At the LDA on r2SCAN+rVV10 geometries level, a free-standing (112) film of 8 cation layers cut from tetragonal (P42/nmc) HfO2 (indexed on a 3.6 × 3.6 × 5.2 Å cell, with 3 × (O replaced by 2 F) on each face per 36 Å² cell) (remark: not checked against measurements) shows a ΔE_bulk of the parent phase relative to the m-phase (P21/c) of 114.6 meV per cation.